Al2MgO4 spinel [Fd-3m], Gd at the Al position (Gd_{Al}) by r2SCAN => distance from the Gd atom to its nearest neighbour, O (charge +1) 2.14 Å, displacement of the Gd atom from the lattice site (charge +1) 0.02 Å, distance from the Gd atom to its nearest neighbour, O (charge 0) 2.21 Å, displacement of the Gd atom from the lattice site (charge 0) 0.00 Å